{"formula": "orthorhombic potassium lithium oxide (KLiO)", "sg": "Cmce, No. 64", "xc": "r²SCAN", "pressure coefficient of the band gap dE_g/dP [meV/GPa]": 192, "theoretical band-gap deformation potential dE_g/d ln V [eV]": -6.55, "theoretical a_V (lowest direct gap) [eV]": -6.55, "K [GPa]": 34.2}
{"formula": "orthorhombic Y7C2Bi3", "sg": "Cmmm, No. 65", "xc": "r2SCAN+rVV10", "density of states at the Fermi level with spin-orbit coupling [per eV per atom]": 0.57}
{"formula": "orthorhombic strontium gallium sulfide (SrGa2S4)", "sg": "Cccm, No. 66", "xc": "r²SCAN", "number of electrons in occupied 4s states per Ga atom": 0.9, "centroid of the occupied Ga 4s PDOS (E_VBM = 0) [eV]": -6.89, "number of electrons in occupied 4p states per Ga atom": 1.7, "number of electrons in occupied 3p states per S atom": 4.8, "centroid of the occupied S 3p PDOS (E_VBM = 0) [eV]": -1.81}
{"formula": "Zr3Ir2CuAl3", "sg": "P-62m", "xc": "r²SCAN", "reflectivity at 450 nm [%]": 54, "reflectivity at 550 nm [%]": 56, "reflectivity at 633 nm [%]": 56, "reflectivity at 650 nm [%]": 57}
{"formula": "trigonal TiKIO6", "sg": "P312, No. 149", "xc": "r²SCAN", "average atomic basin volume of potassium from Bader analysis [Å3]": 20.7, "average atomic basin volume of titanium from Bader analysis [Å3]": 7.0, "average atomic basin volume of iodine from Bader analysis [Å3]": 8.6, "average atomic basin volume of oxygen from Bader analysis [Å3]": 16.2}
{"formula": "orthorhombic cesium lithium vanadium oxide (Cs2LiVO4)", "sg": "Cmc2_1, No. 36", "xc": "r²SCAN", "electric field gradient V_zz at Li [×10²¹ V/m²]": 0.151, "η_Q(Li)": 0.60, "absolute value of the nuclear quadrupole coupling constant of lithium [MHz]": 0.146, "max. NQR freq. (Li) [MHz]": 0.077, "electric field gradient V_zz at V [×10²¹ V/m²]": 2.64, "η_Q(V)": 0.11}
{"formula": "orthorhombic CaLaRh2Al intermetallic", "sg": "Imm2, No. 44", "xc": "r²SCAN", "density of states at the Fermi level [per eV per atom]": 0.49}
{"formula": "monoclinic IrRb2Cl4F2", "sg": "C2/m, No. 12", "xc": "r2SCAN+rVV10", "valence band effective density of states N_v at room temperature [cm^-3]": 1.4e+20, "ΔE to next VB (same spin) [eV]": 0.30, "energy separation between the spin-up and spin-down valence-band maxima [eV]": 0.27}
{"formula": "monoclinic Sr8IrAu2 intermetallic", "sg": "C2/m, No. 12", "xc": "r2SCAN+rVV10", "average atomic basin volume of strontium from Bader analysis [Å3]": 38.4, "average atomic basin volume of iridium from Bader analysis [Å3]": 54.6, "average atomic basin volume of gold from Bader analysis [Å3]": 51.5}
{"formula": "Ba8Rh2O", "sg": "C2/m", "xc": "r2SCAN+rVV10", "number of electrons in occupied 5p states per Ba atom": 6.0, "barycentre of the filled part of the Ba 5p band referenced to the Fermi energy [eV]": -14.15, "number of electrons in occupied 4d states per Rh atom": 9.1, "barycentre of the filled part of the Rh 4d band referenced to the Fermi energy [eV]": -1.98, "number of electrons in occupied 2p states per O atom": 5.3, "barycentre of the filled part of the O 2p band referenced to the Fermi energy [eV]": -3.72}
{"formula": "hexagonal SrZnGa intermetallic", "sg": "P-6m2, No. 187", "xc": "r²SCAN", "ΔH_f [eV/atom]": -0.41}
{"formula": "La2RhCu4Ga3", "sg": "P-4m2", "xc": "r²SCAN", "ΔH_f [eV/atom]": -0.42}
{"formula": "KAgCO3", "sg": "Pcca", "xc": "r²SCAN", "average atomic basin volume of potassium from Bader analysis [Å3]": 18.9, "average atomic basin volume of silver from Bader analysis [Å3]": 19.3, "average atomic basin volume of carbon from Bader analysis [Å3]": 3.0, "average atomic basin volume of oxygen from Bader analysis [Å3]": 14.9}
{"formula": "monoclinic lanthanum scandium telluride (La4ScTe7)", "sg": "Cm, No. 8", "xc": "r2SCAN+rVV10", "number of electrons in occupied 5d states per La atom": 1.9, "number of electrons in occupied 4f states per La atom": 0.2, "barycentre of the filled part of the La 4f band referenced to the Fermi energy [eV]": -2.51, "number of electrons in occupied 3d states per Sc atom": 1.7, "barycentre of the filled part of the Sc 3d band referenced to the Fermi energy [eV]": -3.13, "number of electrons in occupied 5s states per Te atom": 1.7}
{"formula": "monoclinic barium copper germanide (BaCu3Ge2)", "sg": "C2/m, No. 12", "xc": "r²SCAN", "imaginary part of the interband dielectric function at 3 eV": 10, "imaginary part of the interband dielectric function at 5 eV": 7.3}
{"formula": "cubic ZrPdPtIn intermetallic", "sg": "F-43m, No. 216", "xc": "r²SCAN", "reflectivity at 450 nm [%]": 33, "reflectivity at 550 nm [%]": 43, "reflectivity at 633 nm [%]": 37, "reflectivity at 650 nm [%]": 36}